We ran BEEF-vdW on Lu2ScOsC4 (Immm) and found that its net magnetic moment is 0.00 μB per atom. When K6HfTi2O9 (Amm2) is calculated with r2SCAN, the net magnetic moment is 0.00 μB per atom. When Na6ZnS4 (P63mc) is calculated with r2SCAN+rVV10, the net magnetic moment is 0.00 μB per atom. We ran r2SCAN on RbLiSe (P4/nmm) and found that its net magnetic moment is 0.00 μB per atom.